DFT results

compound & symmetry & functional & result \\
\hline
rhombohedral Ga$_{2}$Ag$_{15}$Ba$_{2}$ & R-3m & DFT-r2SCAN & average QTAIM atomic volume of Ba 26.2 Å3; average QTAIM atomic volume of Ag 20.1 Å3; average QTAIM atomic volume of Ga 19.3 Å3 \\
hexagonal Bi$_{2}$Ge$_{3}$O$_{9}$ & P6$_{3}$/m & DFT-r2SCAN & average QTAIM atomic volume of Bi 19.6 Å3; average QTAIM atomic volume of Ge 8.0 Å3; average QTAIM atomic volume of O 15.9 Å3 \\
hexagonal AgCaSb & P6$_{3}$/mmc & r²SCAN+rVV10 & average QTAIM atomic volume of Ca 14.8 Å3; average QTAIM atomic volume of Ag 24.6 Å3; average QTAIM atomic volume of Sb 36.3 Å3 \\
orthorhombic Ga$_{5}$Au$_{2}$Ba & Immm & DFT-r2SCAN & average QTAIM atomic volume of Ba 25.9 Å3; average QTAIM atomic volume of Au 25.5 Å3; average QTAIM atomic volume of Ga 18.0 Å3 \\
monoclinic BiAc$_{2}$LiO$_{6}$ & P2$_{1}$/c & DFT-r2SCAN & average QTAIM atomic volume of Li 3.2 Å3; average QTAIM atomic volume of Bi 11.9 Å3; average QTAIM atomic volume of Ac 21.2 Å3; average QTAIM atomic volume of O 14.3 Å3 \\
orthorhombic SnIn$_{5}$Sc$_{6}$ & Immm & DFT-r2SCAN & average QTAIM atomic volume of Sc 13.9 Å3; average QTAIM atomic volume of In 30.2 Å3; average QTAIM atomic volume of Sn 32.9 Å3 \\
Tl$_{2}$CuCoF$_{6}$ & I4/mmm & r²SCAN+U & average QTAIM atomic volume of Tl 24.0 Å3; average QTAIM atomic volume of Cu 8.9 Å3; average QTAIM atomic volume of Co 9.1 Å3; average QTAIM atomic volume of F 12.4 Å3 \\
Sc6Ni2N & P21/c & DFT-r2SCAN & average QTAIM atomic volume of Sc 13.1 Å3; average QTAIM atomic volume of Ni 31.7 Å3; average QTAIM atomic volume of N 14.4 Å3 \\
monoclinic Ir$_{4}$Zr$_{7}$Y$_{3}$ & C2/m & DFT-r2SCAN & average QTAIM atomic volume of Y 17.0 Å3; average QTAIM atomic volume of Zr 18.2 Å3; average QTAIM atomic volume of Ir 34.0 Å3 \\
CaLa3Si8 & P-4m2 & DFT-r2SCAN & average QTAIM atomic volume of Ca 14.2 Å3; average QTAIM atomic volume of La 22.4 Å3; average QTAIM atomic volume of Si 22.3 Å3 \\
cubic DyH$_{2}$ & - & DFT-r2SCAN & average QTAIM atomic volume of Dy 17.0 Å3; average QTAIM atomic volume of H 8.9 Å3 \\
RbLiSb2Cl8 & P-1 & r²SCAN+rVV10 & average QTAIM atomic volume of Rb 27.8 Å3; average QTAIM atomic volume of Li 4.0 Å3; average QTAIM atomic volume of Sb 22.9 Å3; average QTAIM atomic volume of Cl 32.4 Å3 \\
tetragonal Ru$_{5}$WZr$_{2}$B$_{2}$ & P4/mbm & DFT-r2SCAN & average QTAIM atomic volume of Zr 12.3 Å3; average QTAIM atomic volume of W 14.5 Å3; average QTAIM atomic volume of Ru 16.3 Å3; average QTAIM atomic volume of B 7.9 Å3 \\
monoclinic Nb$_{4}$Hf$_{2}$C$_{3}$P$_{3}$ & C2/c & DFT-r2SCAN & average QTAIM atomic volume of Hf 11.7 Å3; average QTAIM atomic volume of Nb 12.4 Å3; average QTAIM atomic volume of C 12.6 Å3; average QTAIM atomic volume of P 19.4 Å3 \\
tetragonal ZrKRb$_{2}$OF$_{5}$ & I4mm & DFT-r2SCAN & average QTAIM atomic volume of Rb 28.2 Å3; average QTAIM atomic volume of K 17.9 Å3; average QTAIM atomic volume of Zr 10.2 Å3; average QTAIM atomic volume of O 20.4 Å3; average QTAIM atomic volume of F 17.3 Å3 \\
hexagonal NpCsTe$_{2}$ & P6$_{3}$/mmc & r²SCAN+rVV10 & average QTAIM atomic volume of Cs 40.2 Å3; average QTAIM atomic volume of Np 24.3 Å3; average QTAIM atomic volume of Te 49.2 Å3 \\
tetragonal Ni$_{2}$P$_{2}$Sm & I4/mmm, No. 139 & DFT-r2SCAN & average QTAIM atomic volume of Sm 16.4 Å3; average QTAIM atomic volume of Ni 11.4 Å3; average QTAIM atomic volume of P 16.3 Å3 \\
triclinic Mn$_{6}$O$_{5}$F$_{7}$ & P1 & r²SCAN+U & average QTAIM atomic volume of Mn 8.3 Å3; average QTAIM atomic volume of O 12.9 Å3; average QTAIM atomic volume of F 12.4 Å3 \\
C14H8Cl3N3O5Pb & P-1 & r²SCAN+rVV10 & average QTAIM atomic volume of Pb 22.3 Å3; average QTAIM atomic volume of C 9.6 Å3; average QTAIM atomic volume of O 15.8 Å3; average QTAIM atomic volume of N 10.8 Å3; average QTAIM atomic volume of H 6.1 Å3; average QTAIM atomic volume of Cl 28.2 Å3 \\
monoclinic MoAmO$_{5}$ & P2$_{1}$/c & DFT-r2SCAN & average QTAIM atomic volume of Am 15.5 Å3; average QTAIM atomic volume of Mo 10.0 Å3; average QTAIM atomic volume of O 14.7 Å3 \\
rhombohedral Zr$_{3}$MnK$_{2}$S$_{8}$ & R3m & r²SCAN+rVV10 & average QTAIM atomic volume of K 22.5 Å3; average QTAIM atomic volume of Mn 11.6 Å3; average QTAIM atomic volume of Zr 12.3 Å3; average QTAIM atomic volume of S 31.3 Å3 \\
triclinic C$_{10}$H$_{12}$N$_{4}$OS & P-1 & r²SCAN+rVV10 & average QTAIM atomic volume of C 9.3 Å3; average QTAIM atomic volume of H 5.5 Å3; average QTAIM atomic volume of O 13.7 Å3; average QTAIM atomic volume of N 13.0 Å3; average QTAIM atomic volume of S 29.7 Å3 \\
orthorhombic Mg$_{3}$Ca$_{5}$ & Cmmm & DFT-r2SCAN & average QTAIM atomic volume of Ca 20.5 Å3; average QTAIM atomic volume of Mg 56.8 Å3 \\
tetragonal Al$_{4}$Zn$_{3}$CuLa$_{2}$ & P-4m2 & DFT-r2SCAN & average QTAIM atomic volume of La 22.9 Å3; average QTAIM atomic volume of Cu 21.4 Å3; average QTAIM atomic volume of Zn 23.5 Å3; average QTAIM atomic volume of Al 14.6 Å3 \\
triclinic TiTl$_{2}$KBr$_{6}$ & P-1 & r²SCAN+U+rVV10 & average QTAIM atomic volume of K 21.3 Å3; average QTAIM atomic volume of Tl 35.1 Å3; average QTAIM atomic volume of Ti 10.3 Å3; average QTAIM atomic volume of Br 38.3 Å3 \\
tetragonal Zn$_{5}$PdRh$_{4}$ & P4/mmm & DFT-r2SCAN & average QTAIM atomic volume of Rh 16.2 Å3; average QTAIM atomic volume of Pd 16.5 Å3; average QTAIM atomic volume of Zn 10.6 Å3 \\
orthorhombic Au$_{7}$Pt$_{5}$Sr & Imm2 & DFT-r2SCAN & average QTAIM atomic volume of Sr 17.1 Å3; average QTAIM atomic volume of Pt 17.6 Å3; average QTAIM atomic volume of Au 19.1 Å3 \\
rhombohedral ErOF & - & DFT-r2SCAN & average QTAIM atomic volume of Er 12.2 Å3; average QTAIM atomic volume of O 13.5 Å3; average QTAIM atomic volume of F 12.0 Å3 \\
orthorhombic ZnAgF$_{3}$ & Cmcm & DFT-r2SCAN & average QTAIM atomic volume of Ag 19.6 Å3; average QTAIM atomic volume of Zn 8.2 Å3; average QTAIM atomic volume of F 12.8 Å3 \\
hexagonal Ga$_{2}$CrTi$_{6}$ & P-62m & DFT-r2SCAN & average QTAIM atomic volume of Ti 13.2 Å3; average QTAIM atomic volume of Cr 22.1 Å3; average QTAIM atomic volume of Ga 23.5 Å3 \\
Y2FeIrGa4 & Amm2 & DFT-r2SCAN & average QTAIM atomic volume of Y 15.2 Å3; average QTAIM atomic volume of Fe 16.5 Å3; average QTAIM atomic volume of Ir 24.4 Å3; average QTAIM atomic volume of Ga 18.2 Å3 \\
monoclinic InZrHf$_{4}$ & C2/m & DFT-r2SCAN & average QTAIM atomic volume of Hf 21.9 Å3; average QTAIM atomic volume of Zr 19.7 Å3; average QTAIM atomic volume of In 25.8 Å3 \\